[PBE+U] Cu8Gd7Ge10 in Cmmm, No. 65: largest single-site spin moment (m_max) = 6.910 μ_B